crystal, symmetry, theory, result
CrLa2CaO6, #2, r2SCAN+U, single-crystal elastic constant C24 -18.0 GPa; single-crystal elastic constant C25 -0.3 GPa; single-crystal elastic constant C26 -26.2 GPa; single-crystal elastic constant C34 -8.0 GPa; single-crystal elastic constant C35 -33.9 GPa; single-crystal elastic constant C36 -3.3 GPa
Ag2AsS2, #7, r2SCAN shifted to the HSE06 gap, n(589 nm) for E ⊥ bc 3.13; index of refraction for c-polarized light (589 nm) 3.30; index of refraction along b at a wavelength of 589 nm 3.45